{"compound": "Cs2RbSn3Br9", "space_group": "P-3m1", "method": "rSCAN", "remark": "doubtful: it includes the strain energy of another functional's geometry", "energy of mixing from CsSnBr3 and RbSnBr3 in the Pm-3m structure [meV/atom]": -0.041}
{"compound": "CsRb2Sn3Br9", "space_group": "P-3m1", "method": "DFT-PBE", "remark": "doubtful: the cell and its end members may not have kept one structure", "energy of mixing from CsSnBr3 and RbSnBr3 in the Pm-3m structure [meV/atom]": -0.341}